orthorhombic Sr₃P₄ (110) with an orthorhombic SiSe₂ (110) overlayer / r2SCAN+rVV10 / work of separation 0.405 J/m² / shortest distance across 3.23 Å / interface dipole 0.322 eV
Au (001) on a MgTiO₃ (101̄4) substrate / r2SCAN+rVV10 (remark: this method failed a lab check: a work of adhesion's change between two substrates) / work of separation 0.750 J/m² / work of adhesion (at most twice the metal's surface energy) 0.751 J/m² / contact angle 117 degrees